Simulation summary

[PBEsol] Zn4Y3Sr (P4/mmm), neutral missing Sr atom, 32-atom host supercell, chemical potentials taken from the elemental phases: E_f = 1.79 eV
[HSE06] In3Rh2Ir(010) slab (Cmmm), 6.6 Å slab: WF = 4.54 eV
[r2SCAN+D3(BJ)-ATM] SnTaZr2Se8 (Pm), free-standing 2D crystal, 1L: density of states within about 0.2 eV of the Fermi energy = 0.250 states/eV per atom
[HSE06] PtK2Sb2(100) slab (Cmcm), 6.9 Å slab: IP = 3.14 eV
[LDA] BiFePb2O6(010) slab (C2/m), 11.3 Å slab (remark: not the ground state): net magnetic moment μ = 0.30 Bohr magnetons per atom
[r2SCAN+rVV10] MnRb2Se2 (Ibam), Na on the Rb site, 1-in-12 replacement (remark: not the ground state): net spin magnetization integrated over the cell = 30 Bohr magnetons, highest spin magnetic moment among all atomic sites = 4.462 Bohr magnetons
[HSE06] L21 AlFeCo2, Ir on the Co site, 1-in-16 replacement: substitution energy E_sub = -1.24 eV
[PET-OMat-S (machine-learned potential)] Ni2PtMo (I4/mmm): bulk elastic modulus = 236 GPa
[r2SCAN+rVV10] BiSn3Ni12 (P4/mmm): density of states within about 0.4 eV of the Fermi energy = 0.609 states/eV per atom
[PBEsol+DMFT] La2YNi2B2N3 (I4/mmm), (100) surface, 3.6 Å film: highest long-lived on-site d-electron moment in the paramagnetic (PM) phase = 0.005 Bohr magnetons, largest equal-time local magnetic moment of any d shell = 0.705 Bohr magnetons, mass enhancement factor = 1.008
[r²SCAN] W7Mo (R-3m), neutral Mo vacancy, 32-atom cell, Mo-rich (remark: doubtful): E_f = 3.42 eV
[r²SCAN] Co3Rh(311) slab (Pm-3m), 5.4 Å slab: surface energy per unit area = 2.49 J/m²
[mBEEF] V2Ta3Hf2C7 (R3m) (remark: doubtful: it includes the strain energy of another functional's geometry): E_form = -0.67 eV atom⁻¹
[r2SCAN+SOC] Al2ZnAu4La (R-3m), neutral missing Al atom, 32-atom host supercell, chemical potentials taken from the elemental phases (remark: doubtful): E_f = 1.22 eV
[HSE06] Hf5N2 (P-1), Bi on the Hf site (site 3 of 3), 1-in-20 replacement: substitution energy E_sub = 3.67 eV
[LDA] MoNb2ZrS8 (P3m1), neutral Mo-on-Nb antisite (site 2 of 2), 36-atom host supercell, chemical potentials taken from the elemental phases (remark: doubtful: it includes the strain energy of another functional's geometry): E_f = 0.59 eV
[r²SCAN] TbCo3B2 (P6/mmm), neutral Tb vacancy, 36-atom cell, from the pure elements (remark: doubtful: it includes the strain energy of another functional's geometry): E_f = 3.94 eV
[r2SCAN+rVV10] HfSi3O8 (Immm): harmonic mean of the directional hole effective masses = 1.546 m_0
[PET-MAD-S 1.6 (machine-learned potential)] LaMg2As2 (P-3m1): bulk elastic modulus = 60 GPa
[r²SCAN] CrAl4, (101) film, about 12 Å thick ({215} on the underlying tetragonal axes), with In for the outermost Al: density of states within about 0.2 eV of the Fermi energy = 0.473 states/eV per atom, near-E_F spin polarization = -21.74 %, highest spin magnetic moment among all atomic sites = 3.489 Bohr magnetons
[vdW-DF-C09] zircon-type hafnium(IV) silicate, Au on the Si site, 1-in-6 replacement: net spin magnetization integrated over the cell = 1 Bohr magnetons, highest spin magnetic moment among all atomic sites = 0.278 Bohr magnetons
[PBEsol] MnFeAl2 (Cmcm), (110) surface, 4.1 Å film: calculated band gap = 0.00 eV
[r²SCAN] Ni4Zr3Ge4 (Immm): unit-cell edge length a = 3.916 angstrom, lattice parameter b = 6.500 angstrom, c lattice constant = 12.94 angstrom, theoretical density = 8.056 g/cm³, average nearest-neighbor distance ⟨d_NN⟩ = 2.501 angstrom, average distance between Ge and its 6 nearest neighbours = 2.515 angstrom
[optPBE-vdW] AuCuO2 (P63/mmc): net magnetic moment μ = 0.26 Bohr magnetons per atom
[r²SCAN] Al3N2As (Cmc21): volume per atom = 13.4 Å^3/atom
[PBEsol] Nb5Se4 (I4/m), Ta on the Nb site (12-fold site), 1-in-15 replacement: substitution energy E_sub = 0.22 eV
[PBEsol] Co2CaP2(100) slab (P4/nmm), 15.4 Å slab: surface energy per unit area = 1.31 J/m²
[HSE06] AlB4N5 (Imm2), As substituting for N (next to 3 B), 1 in 25: unit-cell edge length a = 2.679 angstrom, lattice parameter b = 13.50 angstrom, c lattice constant = 3.813 angstrom, average distance from the dopant site to its 3 nearest neighbors = 1.885 angstrom, lattice volume change on a per-atom basis = 4.049 %
[r²SCAN] CuCsS (Cmcm), Cl on the S site, 1-in-12 replacement (remark: doubtful: the cell isn't fully relaxed): substitution energy E_sub = 1.27 eV
[TASK] W2Ti(110) slab (I4/mmm), 11.1 Å slab: WF = 4.51 eV
[optPBE-vdW] Al5Ru6P (Immm), neutral missing Al atom (site 1 of 3), 24-atom host supercell, chemical potentials taken from the elemental phases (remark: doubtful: it includes the strain energy of another functional's geometry): E_f = 3.07 eV
[TASK] wurtzite MgS (P63mc), (11-20) surface, 6.0 Å film: IP = 6.49 eV